First-principles data

With r2SCAN+rVV10, we obtain for the neutral point defect Li_P in LiCoPO4 (C2/c) (supercell of 42 atoms) a total magnetization of the cell of 22 μB and a highest spin moment of any atom of 2.857 μB.
With DFT (PBEsol), we obtain for the neutral point defect V_Rb (site 2 of 2) in Rb2TlInO4 (P2/m) (supercell of 32 atoms) a total magnetization of the cell of 0.999 μB and a highest spin moment of any atom of 0.064 μB.
With DFT-LDA, we obtain for the point defect Mg_Sn in pyrite-type SnO2 (Pa-3) (1/16 substitution) a total magnetization of the cell of 2 μB and a highest spin moment of any atom of 0.211 μB.
With r2SCAN meta-GGA, we obtain for the neutral point defect V_N in NiC2N2S2 (C2/m) (supercell of 42 atoms) a total magnetization of the cell of 11 μB and a highest spin moment of any atom of 1.487 μB.
Calculations on Ir substituting for Ge in rutile GeO2 (P42/mnm) (1 in 8) with r2SCAN meta-GGA yield a total magnetization of the cell of 1 μB and a highest spin moment of any atom of 0.534 μB.
Calculations on Ni3Au (I4/mmm) with HSE12s (remark: doubtful: the run may have ended in a false, metastable or unconverged electronic or spin state) yield a total magnetization of the cell of 16.86 μB and a highest spin moment of any atom of 1.353 μB.
Calculations on N substituting for O (next to 2 Mn and 1 Pd) in a sheet of MnPdO4 (1 in 24) with r2SCAN meta-GGA (remark: not the ground state; doubtful) yield a total magnetization of the cell of 17 μB and a highest spin moment of any atom of 2.718 μB.
Calculations on the point defect Cu_Mo in 2H-MoS2 (25% Cu doping) with DD-PBE0 (remark: doubtful) yield a total magnetization of the cell of 0.276 μB and a highest spin moment of any atom of 0.071 μB.
Calculations on the point defect In_Sn (site 3 of 4) in ZrMn6AlSn5 (P-6m2) (1/15 substitution) with DFT (PBEsol) (remark: doubtful) yield a total magnetization of the cell of 36.44 μB.
Calculations on the neutral point defect V_Li in LiNi2IO6 (R3) (supercell of 40 atoms) with r2SCAN meta-GGA yield a total magnetization of the cell of 1 μB and a highest spin moment of any atom of 1.665 μB.
Calculations on the neutral point defect Te_i in Mo3S3Se2Te (P3m1) (supercell of 36 atoms) with r2SCANh yield a total magnetization of the cell of 0.000 μB and a highest spin moment of any atom of 0.001 μB.
With DFT (PBEsol), we obtain for the neutral point defect V_Br (4-fold site) in RaSrBr4 (R-3m) (supercell of 24 atoms) a total magnetization of the cell of 0.999 μB and a highest spin moment of any atom of 0.028 μB.